α-tin(II) oxide (P4/nmm, #129), Y replacing Sn by HSE06 (remark: shallow levels aren't counted) -> only stable charge state 1 e
LaAl2Ge2 (P-3m1), (10-10) surface, ending in half a plane of La over AlGe by r2SCAN -> electron work function 2.80 eV
orthorhombic Sr₃CaGe₂ (011) surface (Ibam, #72), Ge-terminated, with Sr beneath by r2SCAN -> outward displacement of the outermost Ge atoms relative to the slab centre -0.41 angstrom
anti-Ruddlesden-Popper Ca₄Sb₂O, Fe replacing Ca, 4c lattice site at (0, 0.5, 0) in reduced coordinates by r²SCAN+rVV10 with HSE06 band edges -> zero-phonon line energy E_ZPL for capture of a hole by the defect with charge -1 1.23 eV, reorganization energy for hole capture by the q = -1 defect 0.42 eV, mean energy of the phonons coupled to hole capture by a centre of charge -1 34 meV, lower-bound Huang-Rhys factor for capture of a hole by the defect with charge -1 12.5, classical energy barrier for hole capture by multiphonon emission at charge -1 0.39 eV, peak photon energy emitted if hole capture by the -1 charge state is radiative 0.81 eV
orthorhombic RbAgUS₃ (010) surface (Cmcm, #63), Rb-terminated, with 2 S beneath by r²SCAN+rVV10 -> outward displacement of the outermost Rb atoms relative to the slab centre -0.36 angstrom
hexagonal Zr₂N₂Se (P6₃/mmc, #194), Se-site vacancy by r²SCAN with HSE06 band edges (remark: further charges may be stable) -> (+2/+1) thermodynamic transition level above the valence band edge 1.08 eV, (+2/+1) thermodynamic transition level below the conduction band edge 0.08 eV
Zr₅Si₀.₇₅Pt₂.₂₅ (P6₃/mcm, #193), chemically disordered alloy by r2SCAN -> ΔE_mix 27.9 meV/atom, regular-solution interaction parameter 0.397 eV per shared site, net spin magnetic moment per atom 0.00 μB per atom, density 9.63 g/cm3, unit-cell volume increase over the Vegard value -0.1 %
rutile germanium(IV) oxide (P4₂/mnm, #136), complex of F replacing O and an O-site vacancy by r2SCAN (remark: at or just beyond a band edge in HSE06) -> (0/-1) thermodynamic transition level above the valence band edge 2.96 eV
monoclinic hafnium(IV) oxide, complex of Si replacing Hf and an O-site vacancy by HSE06 (remark: some electrons of Si_Hf–v_O(-4) may be the host's own; some electrons of Si_Hf(-2) may be the host's own) -> association energy for (Si_{Hf}-V_{O})′′′′ formed from Si_{Hf}′′ + V_{O}′′ (positive means attraction) 1.30 eV
tetragonal hafnium(IV) silicate (I4₁/amd, #141), P interstitial by r²SCAN with HSE06 band edges (remark: further charges may be stable) -> (-1/-3) thermodynamic transition level above the valence band edge 5.17 eV, (-1/-3) thermodynamic transition level below the conduction band edge 2.08 eV
monoclinic zirconium(IV) oxide, complex of Ga replacing Zr and Sc replacing Zr by HSE06 (remark: the host may rearrange around Ga_Zr–Sc_Zr(0)) -> association energy for (Ga_{Zr}-Sc_{Zr})× formed from Ga_{Zr}× + Sc_{Zr}× (positive means attraction) 1.60 eV
monoclinic ferric niobate (001) surface (P2/c, #13), terminated by 2 O, with FeNb beneath, from the bulk band edges by r²SCAN+U -> electron affinity 4.67 eV